Simulation summary

Compound & Symmetry & Case & Method & Result \\
\hline
C1 Sc3 Si1 & #221 & neutral C monovacancy, 35-site supercell & HSE06 & density of states within about 0.4 eV of the Fermi level 0.509 states/eV per atom \\
Cr1 Rh1 V4 & #10 & - & r2SCAN & density of states within about 0.4 eV of the Fermi level 0.685 states/eV per atom \\
IrB & P63/mmc & neutral B vacancy, 32-atom cell & TASK & density of states within about 0.4 eV of the Fermi level 0.254 states/eV per atom \\
Co8 Nb3 Ti1 & #156 & Ta-on-Nb substitution (next to 12 Co and 4 Nb), 1 out of 9 & PBEsol & density of states within about 0.4 eV of the Fermi level 1.434 states/eV per atom; spin polarisation near the Fermi level -7.09 %; net spin moment of the cell 9.785 μB; largest spin moment on one atom 0.639 μB \\
InBi & P4/nmm & - & optB88-vdW & density of states within about 0.4 eV of the Fermi level 0.319 states/eV per atom \\
C1 N6 Ti7 & #12 & neutral N monovacancy (site 1 of 3), 42-site supercell & PBEsol & density of states within about 0.4 eV of the Fermi level 0.388 states/eV per atom \\
HfTi2C2N & P3m1 & neutral N-on-C antisite (next to 6 Ti), 54-atom cell & optB86b-vdW & density of states within about 0.4 eV of the Fermi level 0.242 states/eV per atom \\
Mg2 Pd3 Sb1 & #164 & - & PBEsol & density of states within about 0.4 eV of the Fermi level 0.369 states/eV per atom \\
Co7 Ni2 & #162 & neutral Ni monovacancy, 27-site supercell & vdW-DF-cx & density of states within about 0.4 eV of the Fermi level 1.174 states/eV per atom; spin polarisation near the Fermi level -65.49 %; net spin moment of the cell 38.01 μB; largest spin moment on one atom 1.770 μB \\
C1 Se1 Y2 & #194 & - & PBEsol & density of states within about 0.4 eV of the Fermi level 0.135 states/eV per atom \\
Cd1 O1 & #225 & Lu-on-Cd substitution, Lu doping level: 6.25% & AM05 & density of states within about 0.4 eV of the Fermi level 0.039 states/eV per atom \\
Nb6Mo5Al & C2/m & neutral Mo vacancy (site 3 of 3), 24-atom cell & r2SCAN & density of states within about 0.4 eV of the Fermi level 0.694 states/eV per atom \\
In1 La2 Rh4 Sn3 & #115 & neutral Rh self-interstitial, 30-site supercell & MS1 & density of states within about 0.4 eV of the Fermi level 0.548 states/eV per atom \\
Ge2 P2 Sr1 & #166 & S-on-P substitution, 1 out of 14 & r2SCAN & density of states within about 0.4 eV of the Fermi level 0.190 states/eV per atom \\
Al4 Pt3 Ti1 Y2 & #115 & neutral Y on the Pt site (5-fold site), 30-site supercell & HSE03 & density of states within about 0.4 eV of the Fermi level 0.500 states/eV per atom \\
Au12Ag3Zn & P4/mmm & - & BEEF-vdW & density of states within about 0.4 eV of the Fermi level 0.284 states/eV per atom \\